WCrRh₆ (space group P4/mmm, tetragonal) by r2SCAN => magnetization 0.23 T, spin polarisation at the Fermi level 37 %
Mn₃RhPd₁₂ (space group P4/mmm, tetragonal) by r2SCAN => magnetization 0.87 T, spin polarisation at the Fermi level -58 %
SrAl(PO₄)₂ (space group P-3m1, trigonal) by r2SCAN => magnetization 0.077 T, spin polarisation at the Fermi level -86 %
Y₇Pd₂Te₂ (space group Imm2, orthorhombic) by r2SCAN => magnetization 0.037 T, spin polarisation at the Fermi level 13 %
SrCa₄Ga₂ (space group P2₁/m, monoclinic) by r2SCAN => magnetization 0.007 T, spin polarisation at the Fermi level 20 %
ScFeRh₂Sb₂ (space group Pmn2₁, orthorhombic) by r2SCAN => magnetization 0.30 T, spin polarisation at the Fermi level 76 %
Fe₅As (space group C2/m, monoclinic) by r2SCAN => magnetization 2.13 T, spin polarisation at the Fermi level -38 %
Fe₃Ni (space group P4/mmm, tetragonal) by r2SCAN => magnetization 2.33 T, spin polarisation at the Fermi level -51 %
Co₂Al (space group Cmcm, orthorhombic) by r2SCAN => magnetization 0.97 T, spin polarisation at the Fermi level -51 %
K₂LiCeCl₆ (space group P2₁/c, monoclinic) by r2SCAN+U => magnetization 0.042 T
V₄NiGaC₂ (space group P-6m2, hexagonal) by r2SCAN => magnetization 0.032 T, spin polarisation at the Fermi level -7 %
NiCl₆F₂ (space group C2/m, monoclinic) by r2SCAN+U+rVV10 => magnetization 0.12 T, spin polarisation at the Fermi level 31 %
Sr2Ca6RhAg (space group Fm-3m) by r2SCAN => magnetization 0.025 T, spin polarisation at the Fermi level -34 %
Ca16PdAl12 (space group Cm) by r2SCAN => magnetization 0.009 T, spin polarisation at the Fermi level 8 %
Na3CeRh2Se6 (space group C2/m) by r2SCAN => magnetization 0.043 T, spin polarisation at the Fermi level 83 %
Fe₁₄CoIr (space group Cmmm, orthorhombic) by r2SCAN => magnetization 2.46 T, spin polarisation at the Fermi level -56 %